Calculated properties

1. TaSb2 (001) on a cubic TaN (100) substrate: r2SCAN+rVV10 work of separation W_sep 2.38 J m⁻², shortest film–substrate distance 2.10 Å, contact potential difference 0.591 eV
2. Ca4P2O (101) on an YCuS2 (100) substrate, lattice match 3: r2SCAN+rVV10 work of separation W_sep 0.762 J m⁻², shortest film–substrate distance 2.74 Å, dipole potential step across the interface -1.89 eV
3. orthorhombic LaInO3 in Pnma: G₀W₀@r2SCAN, before the exciton calculated G₀W₀ quasiparticle gap (excitonic effects neglected) 4.70 eV
4. amorphous SiO2/HfO2 stack with an oxide layer whose cations are 75% ytterbium and 25% niobium: DFT (r2SCAN) (remark: a learned potential made the glass) change in threshold voltage -0.203 V, increase in stack thickness 2.69 Å, (E − E_crystalline oxide) per cation 0.063 eV
5. Pd (111) on a ZrCl2 (0001) substrate: r2SCAN+rVV10 (remark: this method failed a lab check: work of separation) work of separation W_sep 0.591 J m⁻²
6. orthorhombic ZnGeN2 in Pna21: an optimally tuned hybrid with spin-orbit coupling calculated energy band gap 3.58 eV; vs measured: band gap = 3.4 eV (direct)
7. TiAlN2 (001) [rock salt (100)] on a P (010) substrate: r2SCAN+rVV10 (remark: this method failed a lab check: work of separation) work of separation W_sep 1.19 J m⁻²
8. Fd-3m Si(100) on I4/mmm Sr2ZnN2(001): r2SCAN+rVV10 work of separation W_sep 2.66 J m⁻², shortest film–substrate distance 1.73 Å, dipole potential step across the interface 3.57 eV
9. CuAlTe2 (110)/trigonal SiO2 (10-11) heterostructure, lattice match 2: r2SCAN+rVV10 with HSE06 band edges valence band offset E_v(CuAlTe2) − E_v(SiO2) 3.31 eV, conduction band offset E_c(CuAlTe2) − E_c(SiO2) -2.44 eV
10. orthorhombic Sn2Mg5Sr in Immm: DFT (r2SCAN) crystallographic density D_x 3.51 g/cm^3, energy relative to the most stable decomposition products 46 meV per atom, energy of cohesion 2.40 eV/atom, DOS at the Fermi level 0.28 per eV per atom
11. interface between Ho and SiGe (110): r2SCAN with HSE06 band edges (remark: 4f levels left out) electron Schottky barrier 0.556 eV, hole Schottky barrier 0.479 eV
12. Sc5ZrN4 in C2/m: DFT (r2SCAN) shear modulus 108 GPa, Young's modulus 262 GPa